[r2SCAN] Ti2W (I4/mmm) (remark: without LO-TO splitting): highest optical phonon frequency at Γ = 277 cm-1
[r2SCAN] monoclinic NaPbH (#11) (remark: without LO-TO splitting): highest optical phonon frequency at Γ = 1223 cm-1
[HISS] rhombohedral AuSn2 (#166), strained +2.25% in shear between [11-20] and [0001] (remark: doubtful: it relaxed to a cell whose proportions differ from the given one's by over 8%; without LO-TO splitting): highest optical phonon frequency at Γ = 113 cm-1
[PBEsol] hexagonal Al4Pt2GaGe (#187) (remark: without LO-TO splitting): highest optical phonon frequency at Γ = 436 cm-1
[CHGNet 0.3.0 (machine-learned potential)] tetragonal Ti3MoCuNi (#139), +1% (110) biaxial strain (remark: without LO-TO splitting): highest optical phonon frequency at Γ = 215 cm-1
[r2SCAN] KTaO3 (R-3) (remark: without LO-TO splitting): highest optical phonon frequency at Γ = 791 cm-1; vs experiment: KTaO3 (phase not stated): highest zone-centre phonon = 837 cm⁻¹ (12 K, LO4 mode, infrared)
[PBEsol] cubic GaAl6BN8 (#216), under 3 GPa pressure (remark: without LO-TO splitting): highest optical phonon frequency at Γ = 783 cm-1
[PET-OMAD-S (machine-learned potential)] tetragonal GaAl4As5 (#119) (remark: without LO-TO splitting): highest optical phonon frequency at Γ = 385 cm-1